Calculated properties

Calculations on a surface Si atom (bonded to 3 Si, and to O of the adsorbate; 0.4 Å below the adsorbate-free surface's top heavy atom) beside intact adsorbed EtCOOH on pristine p(2×2)-reconstructed Si(100) with buckled dimers (coverage 0.85 per nm²) with r2SCAN on r2SCAN+rVV10 geometries yield a Q_Bader of Si (ground state) of 0.81 e and a Bader charge of Si with the core hole (hole charge included) of -0.32 e.
Calculations on Al on Si's site next to F on O's site in alpha-quartz SiO2 in P3221 (charge 0) with r²SCAN yield a q_Bader(Si) for one atom 3.4 Å from the defect center of 3.22 e, a q_Bader(O) for one atom 3.5 Å from the defect center of -1.61 e, a q_Bader(Si) for one atom 3.5 Å from the defect center of 3.23 e, a ⟨q_Bader⟩ over 2 O atoms at 3.8 Å from the defect centre of -1.62 e and a q_Bader(O) for one atom 4.3 Å from the defect center of -1.62 e.
Calculations on a Si atom (bonded to N and 3 C) of intact adsorbed SiMe3(NMe2) on amorphous HfO2 with 6.7 F per nm² (coverage 0.84 per nm²) with r2SCAN on r2SCAN+rVV10 geometries (remark: one small patch, and a learned potential made the glass; the surface is metastable, as it has a lower form) yield a Q_Bader of Si (ground state) of 2.84 e, a Bader charge of Si with the core hole (hole charge included) of 2.00 e and a Bader electrons gained by the adsorbate upon core-hole creation (overestimates the charge transfer) of 0.09.
Calculations on a defect pair of silicon on the aluminum site and the oxygen self-interstitial in alpha-Al₂O₃ (charge +1, atom: Si with 6 O at 1.65 to 1.89 Å, part of the defect) with r²SCAN yield a QTAIM atomic charge of Si in the ground state of 3.21 e.
With r²SCAN, we obtain for a vacancy of C next to interstitial H in 4H-SiC in P63mc (4H polytype, charge +1, on the C site with 4 Si at 1.89 Å) a ⟨q_Bader⟩ over 2 Si atoms at 3.2 Å from the defect centre of 2.75 e and a q_Bader(C) for one atom 3.5 Å from the defect center of -2.71 e.
With r2SCAN on r2SCAN+rVV10 geometries, we obtain for a surface Si atom (bonded to 3 N, and to N of the adsorbate; 0.2 Å below the adsorbate-free surface's top heavy atom; one of 3 alike) beside intact adsorbed Hf(NMe2)4 on clean (0001) surface of β-Si₃N₄ (coverage 0.67 per nm²) (remark: the surface is metastable, as it has a lower form; partly dissociated, with a bond stretched by over 18%) a Q_Bader of Si (ground state) of 3.05 e, a Bader charge of Si with the core hole (hole charge included) of 2.94 e and a range (max − min) of Si 2p3/2 shifts over like atoms in the initial-state approximation of 0.06 eV.
Calculations on an interstitial hydrogen atom in HfSiO₄ in I4₁/amd, #141 (charge -1, atom: Si with 1 H at 1.60 Å and 4 O at 1.66 to 1.72 Å, 1.6 Å from the defect) with r²SCAN yield a QTAIM atomic charge of Si in the ground state of 3.16 e and a shift in the QTAIM atomic charge of Si from its value in the defect-free crystal of -0.03 e.
With r2SCAN on r2SCAN+rVV10 geometries, we obtain for a Si atom (bonded to 2 H, and to 2 Cu of the surface) of intact adsorbed SiH2I2 on clean Cu(111) surface (coverage 1.14 per nm²) (remark: partly dissociated, with a bond stretched by over 18%; at best metastable, as a reacted form is lower) a Q_Bader of Si (ground state) of 1.53 e, a Bader charge of Si with the core hole (hole charge included) of 0.71 e and a Bader electrons gained by the adsorbate upon core-hole creation (overestimates the charge transfer) of 1.07.
With r²SCAN, we obtain for an extra Si atom in amorphous Ta50C25N25 (relaxed from the largest voids, mean over sites) (remark: a learned potential made the glass) a Bader charge of Si at its equilibrium site of 0.61 e, a volume of the Bader basin of Si at its resting site of 11.8 Å³, an on-site magnetic moment of silicon in its relaxed configuration of 0.0 Bohr magnetons and a nearest-neighbor distance of Si in the relaxed structure of 1.87 angstrom.
Calculations on a surface Si atom (bonded to H, Ge and Si, and to C of the adsorbate; 0.1 Å below the adsorbate-free surface's top heavy atom) beside reacted InMe3 (split into CH3In (on Ge) and 2 × CH3 (on Si)) on dimerized (100) surface of Si₀.₅Ge₀.₅ with (2×1) periodicity and one hydrogen atom adsorbed on each dimer atom (coverage 0.82 per nm²) with r2SCAN on r2SCAN+rVV10 geometries (remark: one random arrangement of the alloy; other products may be lower) yield a Q_Bader of Si (ground state) of 1.40 e and a Bader charge of Si with the core hole (hole charge included) of 0.26 e.
Calculations on a surface Si atom (bonded to 3 Co and 2 Si, and to N of the adsorbate; level with the adsorbate-free surface's top heavy atom; one of 2 alike) beside intact adsorbed SiH(NMe2)3 on CoSi₂(111) without adsorbates, its outer trilayer consisting of one Co plane between two Si planes (coverage 0.91 per nm²) with r2SCAN on r2SCAN+rVV10 geometries (remark: at best metastable, as a reacted form is lower) yield a Q_Bader of Si (ground state) of 0.76 e and a Bader charge of Si with the core hole (hole charge included) of -0.10 e.
Calculations on silicon on the titanium site in TiN in Fm-3m, #225 with r²SCAN yield a Bader charge on Si of 3.06 e, a local magnetic moment on Si of 0.0 Bohr magnetons, a relaxation volume ΔV_rel of -2.8 Å³ and a nearest Si–N separation of 1.95 angstrom.